Computed values

When a Zr atom (bonded to 4 N, and to 2 O of the surface) of intact adsorbed Zr(NEtMe)4 on hydroxylated monoclinic ZrO2 (-111) facet with 4.5 μ-OH groups per nm² (adsorbed at a surface density of 0.75 × 10¹⁴ per cm²) is calculated with r2SCAN ΔSCF on r2SCAN+rVV10 geometries (remark: its lab check passed, but had no case like this; its calibration, in a metal, may not carry over; a bond of the surface opens; less sure for a transition metal in a compound), the Zr 3d5/2 BE (vs. E_vac of the adsorbate-free surface, one-point calibration to experiment) is 185.73 eV.